Computed values

Task: estimate the HSE06 result for NaAuZn2Sn (space group I4mm) (on the lattice of SrAuZn2Sn).
Answer: lowest optical phonon at the zone centre (negative if imaginary) 27.45 cm⁻¹